Computed values

Within PBEsol, maslovite (BiPtTe) (r2SCAN-relaxed structure) (remark: without dispersion, so weakly bound layers or chains may lie too far apart) is found to have a mean Fermi velocity of 5.75 ×10⁵ m/s.